Simulation summary

hybrid DFT (HSE06) gives the (100) facet of Co₃Ni [No. 139] (7.0 Å film) a net spin moment of 1.67 μB/atom.

hybrid DFT (HSE06) gives a (001) film of CaPdIn2 (about 8 Å thick, with Cd for the outermost In) a DOS near EF (about ±0.2 eV) of 0.382 states/eV per atom.

PET-OMat-S (machine-learned potential) gives Ag2SiTe3 [Cm] a volume per atom of 31.3 Å³/atom.

SevenNet-l3i5 (machine-learned potential) predicts that the (112̄0) facet of CrMo₃C₂N₂ [No. 156] (5.6 Å film) has a surface energy σ of 2.45 J m-2.

DFT (r2SCAN) predicts that a neutral Pb-on-Fe antisite (site 2 of 2) in PbFe2P4O14 [P-1] (42-atom cell, from the pure elements) (remark: not the ground state) has a formation energy E_f of 3.00 eV.

r2SCAN+rVV10 predicts that Ag(Pt) in PtPdCuSn [No. 119] (1 in 8) has a DOS near EF (about ±0.4 eV) of 0.386 states/eV per atom.

DFT (LDA) gives YTiGe [No. 139] a net spin moment of 0.00 μB/atom.

DFT-PBEsol gives Au substituting for Co in Mn2CoGe [F-43m] (1 in 8) a substitutional energy of 2.12 eV.

HISS gives the (010) facet of In₂Ga₂STe₅ [No. 8] (8.3 Å film) a CBM depth below vacuum of 3.85 eV.

PET-OMat-S (machine-learned potential) gives Mo₄CoGaSe₅S₃ [No. 8] a bulk modulus B of 105 GPa.

DFT (LDA) predicts that In(Au)⁰ in AuCu₂In [No. 119] (36-atom cell) has a DOS near EF (about ±0.4 eV) of 0.256 states/eV per atom.

DFT (r2SCAN) predicts that a neutral Ni vacancy (site 3 of 3) in TaNi7 [P-6m2] (24-atom cell) has a mean radial displacement of the defect's first coordination shell (positive outward) of -0.023 Å and a displacement d_max of the most displaced host atom of 0.105 Å.